Simulation summary

Crystal	Space group	Theory	Result
Sr2Pd6SnB	R-3m	r2SCAN meta-GGA	electrons per atom (filled shells, B 2p) 2.5; band centre from the Fermi level (filled shells, B 2p) -4.28 eV
Eu4Bi2O	I4/mmm	r2SCAN+rVV10	absorption of a small sphere in water (400 to 700 nm) 10 μm²/μm³; absorption of a small sphere in water (700 to 1350 nm) 6.0 μm²/μm³
C10H18O6	P21/c	r2SCAN+rVV10	elastic constant (C11) 31.0 GPa; elastic constant (C12) 7.0 GPa; elastic constant (C13) 7.1 GPa; elastic constant (C22) 30.0 GPa; elastic constant (C23) 14.1 GPa; elastic constant (C33) 38.9 GPa
Ca2Ru3O8	C2/m	r2SCAN meta-GGA	nearest neighbours (Ru–O) 1.96 Å; nearest neighbours (Ca–O) 2.30 Å
Cs3Sn2GeBr9	P-3m1	r2SCAN+rVV10 shifted to the HSE06 gap	calculated onset above band gap 0.04 eV; onset of direct absorption at 10 per μm 1.88 eV; direct absorption at 589 nm 14 per μm; efficiency of an ideal solar cell 0.5 μm thick by direct absorption 23.6 %
RbAgPuBr6	P-31c	r2SCAN+U	magnetisation 0.13 T
SrMgRhZn2	P4/mmm	r2SCAN meta-GGA	quadrupole coupling size (Mg) 17.0 MHz; highest NQR line (Mg) 5.10 MHz; field gradient Vzz (Rh) 6.53 ×10²¹ V/m²; field gradient's asymmetry (Rh) 0.00; field gradient Vzz (Zn) -11.9 ×10²¹ V/m²; field gradient's asymmetry (Zn) 0.09
AcAgO2	P63/mmc	r2SCAN shifted to the HSE06 gap	refractive index at 589 nm (across c) 2.08; refractive index at 589 nm (along c) 2.02